Computed values

Crystal & Symmetry & System & Functional & Remark & Result \\
\hline
CaSiN$_{2}$ & No. 122 & - & the RPA on formation and cohesion (on r2SCAN's orbitals) & - & formation energy by the RPA -1.33 eV per atom; cohesive energy by the RPA 5.22 eV per atom \\
CsSr4YAs4 & Cc & - & DFT (r2SCAN) & - & volume 33.3 Å³ per atom \\
Sn$_{4}$Rh$_{4}$CoFeTi$_{4}$ & No. 111 & j: 0.65, double counting: fixed, bands: r2scan, kelvin: 600 & r2SCAN+DMFT at 600 K with J = 0.65 eV and a fixed double counting, paramagnetic & - & paramagnet's gap by DMFT 0.0 eV; paramagnet's largest lasting local moment along one axis by DMFT 0.75 μB; largest instantaneous local moment along one axis by DMFT 1.63 μB \\
HfScLaO$_{5}$ & No. 55 & - & DFT (r2SCAN) & - & volume 13.8 Å³ per atom \\
Pt12(BF4)(PO4)(SO4)10 & P2 & (001) surface & DFT (r2SCAN) & may be polar & surface energy 0.59 J/m² \\
Zr$_{3}$MnN$_{5}$ & No. 11 & - & DFT (r2SCAN) & - & theoretical least direct gap 0.84 eV \\
W$_{3}$Al$_{2}$N$_{6}$ & No. 182 & - & hybrid DFT (HSE06) & - & theoretical band gap 1.16 eV \\
Mn$_{2}$Ti$_{3}$Si$_{3}$ (10$\bar{1}$1) surface & No. 193 & - & DFT (r2SCAN) & - & work function 3.70 eV \\